First-principles data

According to DFT-r2SCAN, orthorhombic Nb₂VMn₃Al₆ (Imm2) (remark: doubtful) has a hole mass (harmonic mean over directions) of 0.556 m_e. According to DFT-PBEsol, monoclinic MgAlSiN₃ (P2₁) has a hole mass (harmonic mean over directions) of 1.404 m_e, a shear modulus (Hill average) of 109.1 GPa, a Young's modulus (Hill average) of 273.7 GPa, a Poisson's ratio (Hill average) of 0.254 and a longitudinal speed of sound in a polycrystal of 10.22 km/s. According to mBJ, Al3InSb2Bi2 (Fmm2) has a hole mass (harmonic mean over directions) of 0.103 m_e. At the EV93 level, monoclinic Sr₄SbBr₅ (C2/m) shows a hole mass (harmonic mean over directions) of 0.676 m_e. At the DFT-r2SCAN level, BSi2P (I-42d) shows a hole mass (harmonic mean over directions) of 0.285 m_e, a shear modulus (Hill average) of 106.7 GPa, a Young's modulus (Hill average) of 249.7 GPa, an elastic constant C11 of 236.6 GPa and an elastic constant C12 of 71.78 GPa. At the DFT-r2SCAN level, tetragonal ScZnPO (P4/nmm) (remark: doubtful) shows a hole mass (harmonic mean over directions) of 0.420 m_e. According to DFT-r2SCAN, Sb2O2Se (I4/mmm) (remark: doubtful: the gap is so narrow that the bands may be inverted) has a hole mass (harmonic mean over directions) of 0.466 m_e. At the vdW-DF3-opt2 level, orthorhombic Zn₂ZrO₄ (Imma) shows a hole mass (harmonic mean over directions) of 1.413 m_e. According to MS1, orthorhombic SrZn₂O₃ (Immm) has a hole mass (harmonic mean over directions) of 1.042 m_e. According to DFT-r2SCAN, tetragonal CaPb₂SnTe₄ (P4/mmm) has a hole mass (harmonic mean over directions) of 0.147 m_e. At the mBJ level, Cs4ZnAs2 (R-3m) shows a hole mass (harmonic mean over directions) of 1.614 m_e. At the DFT-PBEsol level, CaAl2S4 (Cccm) (remark: doubtful) shows a hole mass (harmonic mean over directions) of 0.746 m_e.